Computed values

r2SCAN+U predicts that the nickel manganese fluoride NiMn2F6 (space group No. 15) has a formation energy of -2.68 eV per atom.

r²SCAN predicts that the manganese nickel phosphide Mn2Ni12P7 (space group No. 174) has a formation energy of -0.53 eV per atom.

r²SCAN predicts that LiAgF6 (space group R-3) has a formation energy of -1.44 eV per atom.

r²SCAN predicts that SrBeSi2N4 (space group No. 146) has a formation energy of -1.40 eV per atom.

r²SCAN gives Ac2Ir2In intermetallic (space group No. 127) a formation energy of -0.60 eV per atom.

r2SCAN+rVV10 gives Sn6As2Te3 (space group R-3m) a formation energy of -0.16 eV per atom.

vdW-DF3-opt2 predicts that KSnAs (space group P63mc) has a formation energy of -0.44 eV per atom.

When AlP (F-43m) is measured, the formation enthalpy is -166.5 kJ/mol, or -0.8628 eV/atom (single crystal, 298 K). HSEsol predicts that cubic AlP has a formation energy of -0.71 eV per atom.

PBE predicts that Ba2InO3Cl (space group No. 129) has a formation energy of -2.29 eV per atom.

As measured, LiClO4(H2O)1 (phase not stated) has a formation enthalpy of -166.6 kcal/mol, or -0.8027 eV/atom (298 K). r2SCAN+rVV10 gives LiClO4·H2O (space group No. 1) a formation energy of -0.81 eV per atom.

PBEsol predicts that full-Heusler Ru2NbSn has a formation energy of -0.22 eV per atom.

HSE06 gives Ra2LaNbO6 (space group C2/m) a formation energy of -3.04 eV per atom.

r²SCAN predicts that the sodium lanthanum magnesium arsenide NaLaMg7As6 (space group No. 149) has a formation energy of -0.93 eV per atom.

Measurements on AgI (P63mc) find a formation enthalpy of -14.91 kcal/mol (iodargyrite, 298 K). r2SCAN+rVV10 gives β-AgI a formation energy of -0.25 eV per atom.

r²SCAN gives Mn3AsN (space group No. 115) a formation energy of -0.45 eV per atom.

r²SCAN predicts that the manganese chromium vanadium selenide MnCr2VSe6 (space group No. 148) has a formation energy of -0.85 eV per atom.

In experiments on V3Sn (cubic, Pm-3n), the formation enthalpy is -66.9 kJ/mol (298 K). r²SCAN gives V3Sn intermetallic (space group No. 63) a formation energy of -0.10 eV per atom.

PBE gives Cs2AgNbSe4 (space group Fddd) a formation energy of -0.97 eV per atom.

r2SCAN+rVV10 predicts that TeOF2 (space group P41) has a formation energy of -1.81 eV per atom.

r²SCAN gives ThPtAsN (space group P4/nmm) (no spin) a formation energy of -1.14 eV per atom.

r²SCAN gives NaZnN (space group P-6m2) a formation energy of -0.09 eV per atom.

r²SCAN gives K4PbO3 (space group P-1) a formation energy of -1.35 eV per atom.

r2SCAN+U predicts that the nickel cobalt aluminum oxide NiCoAlO4 (space group No. 74) has a formation energy of -1.97 eV per atom.

PBE0 predicts that the lithium magnesium fluoride LiMgF3 (space group No. 12) has a formation energy of -3.42 eV per atom.

r2SCAN+rVV10 gives the sodium copper oxide NaCuO2 (space group No. 12) a formation energy of -1.19 eV per atom.

PBE gives the iridium aluminum germanide Ir3Al3Ge4 (space group No. 229) a formation energy of -0.48 eV per atom.

r²SCAN predicts that LiRhSe2 (space group P3m1) has a formation energy of -0.80 eV per atom.

r²SCAN predicts that Cu2CoSnS4 (space group I-42m) has a formation energy of -0.47 eV per atom.

r²SCAN predicts that the cesium sodium manganese arsenide CsNaMn2As2 (space group No. 99) has a formation energy of -0.65 eV per atom.

PBE gives the potassium hafnium selenide K2HfSe3 (space group No. 36) a formation energy of -1.35 eV per atom.

r2SCAN+D4 predicts that Si2H5Cl3 (space group Cm) has a formation energy of -0.56 eV per atom.

r2SCAN+rVV10 predicts that Ra(PF6)2 (space group No. 5) has a formation energy of -3.17 eV per atom.